mBJ predicts that MgNiO2 in #47 (-4.5% uniaxial deformation along [001], cell otherwise fixed) has a net magnetic moment μ of 0.00 Bohr magnetons per atom. TASK predicts that D022-Mn3Ga has a net magnetic moment μ of 0.88 Bohr magnetons per atom. Experiment gives it a saturation moment per atom of 0.1 μB (D0_22). PBEsol+SOC predicts that MnNi2 in #12 (remark: not the ground state) has a net magnetic moment μ of 1.50 Bohr magnetons per atom. HISS predicts that CoPdNi2 in R3m (+1.2% biaxial strain in the (0001) plane) (remark: doubtful: the cell isn't fully relaxed) has a net magnetic moment μ of 1.01 Bohr magnetons per atom. r2SCAN+rVV10 predicts that Fe2Co in #164 ((0001) biaxial strain, ε = +3%) has a net magnetic moment μ of 2.45 Bohr magnetons per atom. r2SCAN+SOC gives L12 FePt3 in Pm-3m (-1.5% uniaxial strain along [110]) (remark: not the ground state) a net magnetic moment μ of 1.15 Bohr magnetons per atom. Experiment gives unstrained FePt3 (disordered, Fm-3m) a saturation moment per atom of 1 μB (disordered by plastic deformation, 24.9 at.% Fe). HSE06 hybrid DFT gives NbMoSeTe3 in #156 a net magnetic moment μ of 0.14 Bohr magnetons per atom. HSE06 hybrid DFT gives FeC2 in Cmmm (on the lattice of FeB2) a net magnetic moment μ of 0.67 Bohr magnetons per atom. WC gives rutile VO2 a net magnetic moment μ of 0.33 Bohr magnetons per atom. LAK gives CoNi2Ga in #123 a net magnetic moment μ of 0.60 Bohr magnetons per atom. r2SCAN meta-GGA gives TiIrCoAl in F-43m a net magnetic moment μ of 0.25 Bohr magnetons per atom. HSE12s gives MnCo2Al in #225 a net magnetic moment μ of 1.95 Bohr magnetons per atom. In experiments on it, the saturation moment per atom is 1.01 μB (L2_1 Heusler).